First-principles data

Crystal  System  Functional  Remark  Initial-state Ga 1s binding-energy shift (relative to its element's mean in the defect-free film) [eV]  Initial-state Ga 1s binding-energy shift (relative to the same atom without the defect) [eV]
amorphous In-Ga-Zn oxide (In:Ga:Zn = 1:4:1)  Ga atom (bonded to 4 O; 3.77 Å from the defect) at interstitial H (charge +1; as a hydroxyl; nearest metals Ga at 2.3 Å, Ga at 2.6 Å, In at 2.7 Å, Zn at 3.0 Å and Ga at 3.2 Å)  r2SCAN  not checked against measurements; a learned potential made the glass; without the cell's charged background, about 0.2 eV higher per unit of positive charge; with the core hole its sign may differ  -0.02  0.08
amorphous In-Ga mixed oxide with a molar In-to-Ga ratio of 1:1  Ga atom (bonded to 5 O; to 4 O without the defect; 3.84 Å from the defect) at an O vacancy (charge +2; the missing O was bonded to 4 In; nearest metals In at 2.1 Å, In at 2.2 Å, In at 2.2 Å, In at 2.2 Å and Ga at 3.4 Å)  r2SCAN  not checked against measurements; a learned potential made the glass; without the cell's charged background, about 0.2 eV higher per unit of positive charge; with the core hole its sign may differ  0.22  0.34
a-InGaZnO (In:Ga:Zn = 3:1:1)  Ga atom (bonded to 4 O; 3.47 Å from the defect) at an O vacancy with one H 2.2 Å away (charge -1; as H on metal; the missing O was bonded to 4 In; the metals nearest to the vacant site are In at 1.8 Å, In at 2.0 Å, In at 2.4 Å, In at 2.6 Å and In at 3.7 Å)  r2SCAN  not checked against measurements; a learned potential made the glass; it may ionize in a larger cell; metals trap two of the electrons, and in HSE06 such forms are almost never as stable as charge +1; without the cell's charged background, about 0.2 eV higher per unit of positive charge; with the core hole its sign may differ  -0.09  -0.05
a-InGaZnO (In:Ga:Zn = 2:1:3)  Ga atom (bonded to 4 O; 3.29 Å from the defect) at interstitial H (charge -1; as a hydroxyl; nearest metals Zn at 2.4 Å, Ga at 2.4 Å, Zn at 2.4 Å, Zn at 2.7 Å and Ga at 3.1 Å)  r2SCAN  not checked against measurements; a learned potential made the glass; it may ionize in a larger cell; metals trap two of the electrons, and in HSE06 such forms are almost never as stable as charge +1; without the cell's charged background, about 0.2 eV higher per unit of positive charge; with the core hole its sign may differ  -0.22  -0.02
amorphous Ga-Zn mixed oxide with a molar Ga-to-Zn ratio of 2:1  Ga atom (bonded to 4 O; 3.58 Å from the defect) at an O vacancy with one H 3.0 Å away (charge -1; as H on metal; the missing O was bonded to 2 Ga and 2 Zn; the metals nearest to the vacant site are Ga at 1.1 Å, Ga at 1.7 Å, Zn at 2.5 Å, Ga at 3.2 Å and Zn at 3.4 Å)  r2SCAN  not checked against measurements; a learned potential made the glass; metals trap two of the electrons; includes a lasting rearrangement of the glass; without the cell's charged background, about 0.2 eV higher per unit of positive charge; with the core hole its sign may differ  -0.24  -0.19
amorphous In-Ga-Zn oxide (In:Ga:Zn = 1:2:1)  Ga atom (bonded to 5 O; to 4 O without the defect; 3.24 Å from the defect) at interstitial H (charge -1; as H on metal; nearest metals Ga at 1.6 Å, Ga at 1.8 Å, Ga at 2.8 Å, In at 3.0 Å and Ga at 3.2 Å)  r2SCAN  not checked against measurements; a learned potential made the glass; usually not the lowest form at this charge; without the cell's charged background, about 0.2 eV higher per unit of positive charge; with the core hole its sign may differ  -0.07  -0.23
amorphous Ga-Zn mixed oxide with a molar Ga-to-Zn ratio of 1:5  Ga atom (bonded to 3 O and 1 H; to 4 O without the defect; 1.74 Å from the defect) at an O vacancy holding one H (charge +1; as H on metal; the missing O was bonded to 2 Ga and 1 Zn; nearest metals Ga at 1.9 Å, Ga at 2.0 Å, Zn at 2.6 Å, Zn at 3.0 Å and Zn at 3.4 Å)  r2SCAN  not checked against measurements; a learned potential made the glass; without the cell's charged background, about 0.2 eV higher per unit of positive charge; with the core hole its sign may differ  0.86  0.67
a-InGaZnO (In:Ga:Zn = 3:2:1)  Ga atom (bonded to 4 O; 3.38 Å from the defect) at an O vacancy holding one H (charge +1; as H on metal; the missing O was bonded to 2 In and 1 Ga; nearest metals In at 1.9 Å, In at 2.1 Å, Ga at 2.7 Å, Ga at 3.1 Å and Ga at 3.4 Å)  r2SCAN  not checked against measurements; a learned potential made the glass; without the cell's charged background, about 0.2 eV higher per unit of positive charge; with the core hole its sign may differ  -0.28  -0.19
Ga2O3 (amorphous)  Ga atom (bonded to 4 O; 3.70 Å from the defect) at an O vacancy holding one H (charge +1; as H on metal; the missing O was bonded to 3 Ga; nearest metals Ga at 1.8 Å, Ga at 2.2 Å, Ga at 2.3 Å, Ga at 3.1 Å and Ga at 3.6 Å)  r2SCAN  not checked against measurements; a learned potential made the glass; without the cell's charged background, about 0.2 eV higher per unit of positive charge; with the core hole its sign may differ  0.25  0.12
amorphous Ga-Zn mixed oxide with a molar Ga-to-Zn ratio of 1:2  Ga atom (neighbours O at 1.83, 1.85, 1.86 and 2.01 Å; nearest metal Zn at 3.15 Å; 3.86 Å from the defect) at an O vacancy (charge +2; the missing O was bonded to 1 Ga and 2 Zn; nearest metals Ga at 1.9 Å, Zn at 2.6 Å, Zn at 3.0 Å, Ga at 3.0 Å and Zn at 3.6 Å)  r2SCAN  not checked against measurements; a learned potential made the glass; without the cell's charged background, about 0.2 eV higher per unit of positive charge; with the core hole its sign may differ  -0.29  -0.58
amorphous In-Ga oxide (In:Ga = 1:5)  Ga atom (bonded to 5 O; 3.56 Å from the defect) at an O vacancy holding one H (charge -1; as H on metal; the missing O was bonded to 4 Ga; nearest metals Ga at 1.4 Å, Ga at 1.8 Å, Ga at 2.3 Å, Ga at 2.5 Å and Ga at 3.3 Å)  r2SCAN  not checked against measurements; a learned potential made the glass; it may ionize in a larger cell; metals trap two of the electrons, and in HSE06 such forms are almost never as stable as charge +1; without the cell's charged background, about 0.2 eV higher per unit of positive charge; with the core hole its sign may differ  -0.48  -0.24
a-InGaZnO (In:Ga:Zn = 1:3:2)  Ga atom (bonded to 4 O; 2.30 Å from the defect) at an O vacancy with one H 3.9 Å away (charge -1; as H on metal; the missing O was bonded to 2 Ga and 1 Zn; the metals nearest to the vacant site are Zn at 1.2 Å, Ga at 1.8 Å, Ga at 2.2 Å, Zn at 3.1 Å and Zn at 3.6 Å)  r2SCAN  not checked against measurements; a learned potential made the glass; metals trap two of the electrons, and in HSE06 such forms are almost never as stable as charge +1; includes a lasting rearrangement of the glass; without the cell's charged background, about 0.2 eV higher per unit of positive charge; with the core hole its sign may differ  0.27  0.52